When a neutral vacancy on the indium sublattice (V_In) in rhombohedral ScInO₃ (No. 155) (40-atom supercell) is calculated with DFT (PBE), the theoretical widest gap near the Fermi level is 2.591 eV and the theoretical gap between filled and empty levels is 0.000 eV.

We ran DFT (PBE) on a neutral vacancy on the aluminum sublattice (V_Al) (4-fold site) in monoclinic LuAP (No. 8) (30-atom supercell) (remark: doubtful) and found that its net spin moment of the cell is 1.969 μB and its largest spin moment on one atom is 0.448 μB.

When a (100)-oriented tetragonal CoNi₂Si₆ surface (No. 139) (thickness t = 3.8 Å) is calculated with DFT (r2SCAN) (remark: doubtful: it includes the strain energy of another functional's geometry), the surface energy is 1.64 J/m2.

When the (100) surface of K2S3 (Cmc21) (14.7 Å film) is calculated with DFT (PBE), the surface energy is 0.22 J/m2.